Simulation summary

silicon on the zinc site with added hydrogen near the interface of a-Al2O3 on a-InGaZn4O7, 2.6 Å from interface 1 on the amorphous InGaZn4O7 side
functional: r2SCAN
remark: one site in one model; one charge is only metastable; the glass itself may hold the carrier; includes a wider rearrangement of the stack; the same calculation in HSE06 missed its lab check
thermodynamic transition level ε(+3/+1) relative to the valence band maximum of amorphous InGaZn4O7: 1.60 eV

an O vacancy with added N near the interface of amorphous HfO2 on amorphous InGaZn4O7, 0.6 Å into the amorphous InGaZn4O7 from interface 1
functional: TASK
remark: one site in one model; the glass itself may hold the carrier; its depth differs with its charge; the same calculation in HSE06 missed its lab check
thermodynamic transition level ε(+2/+1) relative to the valence band maximum of amorphous InGaZn4O7: 0.48 eV